PET-OMat-S (machine-learned potential) predicts that a neutral Y interstitial in YIrZn [P31m] (27-atom cell, from the pure elements) (remark: doubtful: a label or description may not fit the structure that was computed) has an E_f of 2.25 eV. r²SCAN predicts that the neutral V_Se defect (site 2 of 2) in Sc6SiAs2Se3 [C2/m] (supercell size: 36 atoms, reference: pure elements) has an E_f of 4.41 eV. r²SCAN predicts that the neutral F_i defect in PbCoO6At [P312] (supercell size: 27 atoms, reference: pure elements) has an E_f of -0.57 eV. vdW-DF3-opt1 gives the neutral V_Al defect in AlIn3N2P2 [Amm2] (supercell size: 32 atoms, reference: pure elements) (remark: doubtful: it includes the strain energy of another functional's geometry) an E_f of 3.36 eV. r2SCAN+rVV10 predicts that the neutral V_Li defect in LiCs2PO4 [Cmc2_1] (supercell size: 32 atoms, reference: pure elements) (remark: doubtful: it includes the strain energy of another functional's geometry) has an E_f of 4.99 eV. HSE06 gives a neutral vanadium-on-nickel antisite (next to 2 Ni, 4 V and 6 Zr) in NiVZr [Amm2] (supercell size: 36 atoms, reference: pure elements) (remark: doubtful: it includes the strain energy of another functional's geometry) an E_f of 0.50 eV. rMS-RPBEl predicts that the neutral V_In defect (site 5 of 5) in GaIn5P2Sb4 [Pmm2] (supercell size: 24 atoms, reference: pure elements) (remark: doubtful: it includes the strain energy of another functional's geometry) has an E_f of 2.55 eV. PET-MAD-S 1.6 (machine-learned potential) predicts that a neutral Ga-on-P antisite (site 2 of 4) in Ga3AlN2P2 [P1] (32-atom cell, from the pure elements) has an E_f of 3.30 eV. LAK predicts that the neutral Zn_Ir defect in Zn4IrY [F-43m] (supercell size: 24 atoms, reference: pure elements) (remark: doubtful: it includes the strain energy of another functional's geometry) has an E_f of 3.24 eV. BEEF-vdW gives a neutral Au-on-Zn antisite (site 3 of 3) in Ba2PdAu3Zn4 [P-4m2] (30-atom cell, from the pure elements) (remark: doubtful: it includes the strain energy of another functional's geometry) an E_f of 0.15 eV. MS-PBEl predicts that the neutral V_Ta defect (next to 2 As and 4 P) in Nb4Ta2As3P3 [Cm] (supercell size: 36 atoms, reference: pure elements) (remark: doubtful: it includes the strain energy of another functional's geometry) has an E_f of 3.79 eV. r2SCAN+D3(BJ) predicts that the neutral V_P defect (site 2 of 3) in AlGaPSb [P3m1] (supercell size: 48 atoms, reference: pure elements) (remark: doubtful) has an E_f of 2.81 eV. PET-OMat-S (machine-learned potential) gives the neutral V_Nb defect in AuRuNb6 [Pm-3] (supercell size: 32 atoms, reference: pure elements) an E_f of 2.60 eV. r2SCAN+SOC predicts that a neutral N interstitial in Hf3TiC2N2 [C2/m] (48-atom cell, from the pure elements) (remark: doubtful: it includes the strain energy of another functional's geometry) has an E_f of 3.39 eV. r2SCAN+D3(BJ)-ATM gives the neutral V_Sb defect (next to 2 Al, 2 Ga and 4 Sb) in AlGa3N2Sb2 [P1] (supercell size: 32 atoms, reference: pure elements) (remark: doubtful: it includes the strain energy of another functional's geometry) an E_f of 0.93 eV. r2SCAN+rVV10 predicts that a neutral S vacancy (site 3 of 4) in WSTe [Cm] (24-atom cell, from the pure elements) has an E_f of 3.57 eV. rVV10 gives the neutral V_O defect in TaOCl2Br [C2/m] (supercell size: 30 atoms, reference: pure elements) (remark: doubtful) an E_f of 6.36 eV. LDA predicts that the neutral V_K defect in KGeH3 (potassium germyl) [Pmn2_1] (supercell size: 40 atoms, reference: pure elements) (remark: doubtful: it includes the strain energy of another functional's geometry) has an E_f of 3.14 eV. PBEsol predicts that the neutral V_Al defect (site 2 of 2) in Al3Ni2U [Cmmm] (supercell size: 36 atoms, reference: pure elements) has an E_f of 2.08 eV. LDA gives a neutral As-on-In antisite (site 4 of 5) in In5AlAs6 [C2] (36-atom cell, from the pure elements) (remark: doubtful: it includes the strain energy of another functional's geometry) an E_f of 1.69 eV. PBEsol predicts that a neutral Al vacancy in Sc3AgAl3Ge2 [P31m] (27-atom cell, from the pure elements) has an E_f of 0.97 eV. HSE06 predicts that the neutral V_Mg defect in Cu3NiMg2 [R-3m] (supercell size: 24 atoms, reference: pure elements) (remark: doubtful: it includes the strain energy of another functional's geometry) has an E_f of 1.69 eV. r²SCAN gives the neutral V_Zr defect (next to 4 Ge and 2 Si) in Zr3GeSi [C2/m] (supercell size: 30 atoms, reference: pure elements) an E_f of 4.00 eV. r²SCAN gives a neutral Cl vacancy in LiAgCl2 [P-4m2] (32-atom cell, from the pure elements) an E_f of 3.49 eV. HSE06 gives the neutral V_As defect in NaRb2AsF6 [Fm-3m] (supercell size: 40 atoms, reference: pure elements) (remark: doubtful: it includes the strain energy of another functional's geometry) an E_f of 4.18 eV. PBEsol predicts that the neutral N_C defect in Nb3CN2 [Cmc2_1] (supercell size: 24 atoms, reference: pure elements) has an E_f of -1.50 eV. MACE-MPA-0 (machine-learned potential) predicts that a neutral Se-on-Pb antisite (next to 2 S and 4 Te) in Pb5SSe2Te2 [Immm] (30-atom cell, from the pure elements) has an E_f of 1.57 eV. PBEsol+D3 gives the neutral V_Se defect (site 1 of 2) in BiKSe2 [R3m] (supercell size: 28 atoms, reference: pure elements) (remark: doubtful: it includes the strain energy of another functional's geometry) an E_f of 2.42 eV. PBEsol predicts that the neutral O_i defect in Mg2BaSb2 [C2/c] (supercell size: 40 atoms, reference: pure elements) has an E_f of -2.74 eV. optB86b-vdW gives a neutral Mo vacancy in NbW3MoC5 [P3m1] (40-atom cell, from the pure elements) (remark: doubtful: it includes the strain energy of another functional's geometry) an E_f of 6.15 eV. LDA gives the neutral B_Co defect (4-fold site) in Co5B2Si [Fmmm] (supercell size: 32 atoms, reference: pure elements) (remark: doubtful: it includes the strain energy of another functional's geometry) an E_f of 0.76 eV. PBEsol predicts that the neutral N_i defect in TaHf2VC4 [R-3m] (supercell size: 32 atoms, reference: pure elements) has an E_f of 1.82 eV.